Simulation summary

According to DFT-r2SCAN, the SrNbO3 (1 0 0) surface (Pnma) (8.5 Å thick film) has a specific surface energy of 1.44 J m⁻².
At the OFR2 level, Lu_Mo (site 1 of 2) in MoN (P63/mmc) (25% Lu doping) (remark: doubtful: the average over energy may be far from the value at the Fermi level itself, and can even change the other way) shows an electronic DOS in a window of about ±0.4 eV centered on the Fermi energy of 0.348 states/eV per atom.
According to PBEsol+DMFT, Va_O× (next to 1 Ta) in Ta2VO6 (C2/m) (36-site supercell) has a maximum long-time d-shell magnetic moment in the paramagnetic phase of 3.030 Bohr magnetons and a maximum short-time (τ = 0) d-shell moment of 3.117 Bohr magnetons.
According to DFT-r2SCAN, the (100) surface of Ba2Au5Ga (I4mm) (9.8 Å film) has a work function of 3.77 eV.